| Formula | Symmetry | Functional | Remark | Elastic modulus C11 [GPa] | Elastic modulus C12 [GPa] | Elastic modulus C13 [GPa] | Elastic modulus C33 [GPa] | Elastic modulus C44 [GPa] |
|---|---|---|---|---|---|---|---|---|
| Sn2CO2 | I-4m2 | PBE+D3(BJ) | doubtful: the cell is unstable against strain in DFT | 218.1 | 55.28 | 46.06 | 98.13 | -46.15 |